DFT results

At the HSE06 level, Al substituting for Hf (Al_Hf) in monoclinic hafnium dioxide (space group #14) (charge 0, spin 1/2, about C1 symmetry, nucleus: O with 1 Al at 2.10 Å and 2 Hf at 2.29 Å, with the most spin) (remark: a lower, rearranged state exists) shows a PAW-sphere p spin population of the atom of 0.693 electrons.